Simulation summary

Compound	System	Method	Remark	Result
pristine Si0.5Ge0.5(100) with buckled dimers in a p(2×2) arrangement	S atom (in F3S; bonded to 3 F, and to Ge of the surface) of reacted SF6 (split into F3S (on Ge), F (on Ge) and 2 × F (on Si)), surface concentration Γ = 0.82 nm⁻²	r2SCAN ΔSCF on r2SCAN+rVV10 geometries	not checked against measurements; one random arrangement of the alloy; other products may be lower; less sure, as electrons probably drifted into a level that the hole pulls down	core-level S 2p3/2 binding-energy shift (relative to S bonded to 6 F in gaseous SF6) -8.98 eV; final-state (screening) part of the S 2p3/2 shift (relative to S bonded to 6 F in gaseous SF6) -3.11 eV
bare (101) surface of anatase TiO2	S atom (bonded to H and C, and to Ti of the surface) of intact adsorbed EtSH, surface concentration Γ = 0.86 nm⁻²	PBEsol ΔSCF on r2SCAN+rVV10 geometries	not checked against measurements	core-level S 2p3/2 binding-energy shift (relative to S bonded to H and C in gaseous EtSH) -0.29 eV
clean (0001) surface of cobalt	S atom (bonded to 3 Co of the surface) of reacted COS (split into CO (on Co) and S (on Co)), surface concentration Γ = 1.19 nm⁻²	PBEsol ΔSCF on r2SCAN+rVV10 geometries	not checked against measurements; other products may be lower	core-level S 2p3/2 binding-energy shift (relative to S bonded to C in gaseous COS, after adding the adsorbate-free surface's work function) -4.46 eV
rutile SnO2(110) hydroxylated to 4.7 terminal OH and 4.7 bridging OH per nm²	S atom (in CH3O3S; bonded to 3 O and C; accepting an H bond from O) of the adsorbed product of the step OH* + MeSO3H → O3SMe* + H2O, surface concentration Γ = 0.78 nm⁻²	HSE06 ΔSCF on r2SCAN+rVV10 geometries	not checked against measurements; the product may have lower forms	core-level S 2p3/2 binding-energy shift (relative to S bonded to 3 O and C in gaseous MeSO3H) -1.31 eV
(-111)-oriented monoclinic HfO2 after surface hydroxylation (2.3 × 10¹⁴ terminal and 2.3 × 10¹⁴ bridging OH groups/cm²)	S atom (in COS; bonded to C, and to Hf of the surface) of reacted COS (turned into CHO2S (with OH from the slab, on Hf)), surface concentration Γ = 0.76 nm⁻²	HSE06 ΔSCF on r2SCAN+rVV10 geometries	not checked against measurements; other products may be lower	core-level S 2p3/2 binding-energy shift (relative to S bonded to C in gaseous COS) -3.23 eV